HfZrRh2 (Amm2); r2SCAN; average interband dielectric loss factor ε″ over the 800–2500 nm band: 32
Au$_{2}$Sr$_{2}$Ge$_{3}$ (Cmcm); r2SCAN; average interband dielectric loss factor ε″ over the 800–2500 nm band: 17
PtBa$_{4}$Si$_{3}$ (Pmm2); r2SCAN; average interband dielectric loss factor ε″ over the 800–2500 nm band: 18
Pt$_{9}$TaMg$_{2}$ (P4/mmm); r2SCAN; average interband dielectric loss factor ε″ over the 800–2500 nm band: 32
Yb$_{4}$Ge$_{3}$Si (Pmm2); r2SCAN; average interband dielectric loss factor ε″ over the 800–2500 nm band: 22
Cu$_{2}$Ni$_{4}$Si$_{7}$ (C2/m); r2SCAN; average interband dielectric loss factor ε″ over the 800–2500 nm band: 32
Sn$_{2}$AuPtLa (P4/nmm); r2SCAN; average interband dielectric loss factor ε″ over the 800–2500 nm band: 21
PtSr$_{3}$P$_{4}$ (Immm); r2SCAN; average interband dielectric loss factor ε″ over the 800–2500 nm band: 3.3
SnNbRu$_{2}$ (I4/mmm); r2SCAN; average interband dielectric loss factor ε″ over the 800–2500 nm band: 13
Al$_{4}$CoY (Cmcm); r2SCAN; average interband dielectric loss factor ε″ over the 800–2500 nm band: 37
Pd$_{3}$Zr$_{2}$ (I4/mmm); r2SCAN; average interband dielectric loss factor ε″ over the 800–2500 nm band: 30
Au$_{4}$Pd$_{5}$Ti (C2/m); r2SCAN; average interband dielectric loss factor ε″ over the 800–2500 nm band: 61
Sr2AgGe2 (C2/m); r2SCAN; average interband dielectric loss factor ε″ over the 800–2500 nm band: 10
Hf2CoB2 (P4/mbm); r2SCAN; average interband dielectric loss factor ε″ over the 800–2500 nm band: 24
CrW$_{4}$Ti (C2/m); r2SCAN; average interband dielectric loss factor ε″ over the 800–2500 nm band: 48
AlZn$_{3}$Hf$_{2}$ (Pmm2); r2SCAN; average interband dielectric loss factor ε″ over the 800–2500 nm band: 25
Ni$_{7}$Y$_{3}$As$_{4}$ (C2/m); r2SCAN; average interband dielectric loss factor ε″ over the 800–2500 nm band: 26
Y$_{8}$P$_{4}$S$_{3}$ (C2/m); r2SCAN; average interband dielectric loss factor ε″ over the 800–2500 nm band: 17
CuHfLaAs$_{3}$ (P2$_{1}$/m); r2SCAN; average interband dielectric loss factor ε″ over the 800–2500 nm band: 17
AgBaGe$_{2}$ (Cmcm); r2SCAN; average interband dielectric loss factor ε″ over the 800–2500 nm band: 12
ZnTa (P4/mmm); r2SCAN; average interband dielectric loss factor ε″ over the 800–2500 nm band: 34
Sn$_{4}$IrRh$_{3}$La$_{2}$ (P-4m2); r2SCAN; average interband dielectric loss factor ε″ over the 800–2500 nm band: 35
BiSb$_{2}$Se$_{4}$ (Cmcm); r²SCAN+rVV10; average interband dielectric loss factor ε″ over the 800–2500 nm band: 28
AlGa$_{2}$SrGe (Imm2); r2SCAN; average interband dielectric loss factor ε″ over the 800–2500 nm band: 25